First-principles data

According to G0W0@r2SCAN (with r2SCAN's spin-orbit coupling added), Cs2Zn3Se4 [Ibam] has a calculated smallest direct gap from G0W0 with spin-orbit coupling of 3.65 eV and a calculated energy difference between the lowest direct and fundamental quasiparticle gaps (G₀W₀ including spin–orbit coupling) of 0.00 eV. At the r²SCAN level, trigonal BSO<sub>4</sub>F [P3] shows a high-frequency dielectric constant of 2.21, a frequency of the softest optical mode at the Brillouin-zone center of -73 cm-1 and a highest zone-centre phonon wavenumber with the longitudinal-optical (LO) correction of 1456 cm-1. According to r²SCAN, triclinic NaBa<sub>4</sub>Ge<sub>2</sub>ON<sub>5</sub> [P-1] has an E<sub>f</sub> of -0.94 eV/atom. According to fully quasi-harmonic phonons in HSE06 (with r2SCAN's k-mesh correction), hexagonal PdTl [P6<sub>3</sub>/mmc] has an average linear thermal expansion coefficient at 300 K (HSE06, full QHA) of 18.4 ppm/°C. At the r²SCAN level, MgCoAlB6 [Pmma] shows a magnetization M of 0.00 μB/atom. According to r²SCAN, orthorhombic Fe<sub>2</sub>Ir<sub>3</sub>Sn [Cmmm] has an atomic volume of 14.6 Å³ per atom. According to r²SCAN, the orthorhombic Nd<sub>3</sub>GeS<sub>2</sub> (001) surface [Immm] has a work function of 2.31 eV. At the Boltzmann equation in PET-OMat, on a structure that the potential relaxed and DFT didn't level, AgSr4Dy4Cu2AuTe6Se6 [Pm] (temperature: 300) shows a MLIP-BTE ⟨κ<sub>lat</sub>⟩ at 300 K of 0.46 W/(m K), a MLIP-BTE lattice thermal conductivity κ<sub>L</sub> in the best-conducting direction at 300 K of 0.70 W/(m K), a LTC in the most thermally resistive direction at 300 K from the phonon Boltzmann equation with MLIP force constants of 0.28 W/(m K), a highest-to-lowest directional ratio of lattice thermal conductivity κ<sub>l</sub> at 300 K obtained by solving the BTE with a machine learning potential (MLP) of 2.49, an average isotopically pure lattice thermal conductivity at 300 K (BTE, machine-learning potential) of 0.46 W/(m K) and a MLIP-predicted mean relative line width of the phonon modes at 300 K from the Peierls-Boltzmann equation of 5.90 %. According to r²SCAN, LiCuSi [P63/mmc] has a mass density of 4.24 g/cm3, a decomposition energy ΔE<sub>d</sub> (compound minus competing phases) of 73 meV/atom, a cohesive energy per atom of 3.53 eV/atom and a density of states at the Fermi energy of 0.24 per eV per atom. According to a learned potential, harmonic, on a structure that the potential relaxed and DFT didn't, trigonal ZrMo<sub>2</sub>O<sub>8</sub> [P-3m1] has a lowest Γ-point optical phonon frequency from a machine-learned potential (negative if imaginary) of 22 cm-1, a highest Γ-point phonon frequency without LO-TO splitting (machine-learning potential) of 1022 cm-1, a lowest cell-doubling zone-boundary phonon frequency (MLIP, imaginary modes shown as negative) of -20 cm-1, a frequency of the most unstable phonon mode with a machine-learned interatomic potential (negative, or 0 if all modes are stable) of -20 cm-1 and a MLIP maximum phonon frequency of 1033 cm-1. According to GGA-PBEsol, rhombohedral Sn<sub>3</sub>As<sub>4</sub> [R-3m] has a mass density of 6.64 g/cm3, a decomposition energy ΔE<sub>d</sub> (compound minus competing phases) of 31 meV/atom and a density of states at the Fermi energy of 0.27 per eV per atom. At the HSE level, orthorhombic YWB<sub>4</sub> [Pbam] (temperature: 300) shows a κ<sub>L</sub> along c at 300 K (HSE06, phonon BTE) of 63.21 W/(m K).